Simulation summary

[DFT (PBEsol)] WB2 (tungsten diboride) (R-3m): formation enthalpy = -0.39 eV atom⁻¹